Calculated properties

amorphous SiO2 with 4.1 OH per nm², band of the umbrella of CH3 bonded to N (mixed with the antisymmetric deformation of CH3 bonded to N; 4 modes per cell) at the reacting site before the step O-H* + O-Hf(C5H5)(NMe2)2* → (O)2Hf(C5H5)(NMe2)* + HNMe2 (earlier: HfCp(NMe2)3 binds at O-H and loses NMe2 as HNMe2), 1.5 nm² cell | rev-vdW-DF2 (remark: not checked against measurements; one small patch, and a learned potential made the glass) | IR band intensity per simulation cell (electric field along the surface normal) 2.1 km/mol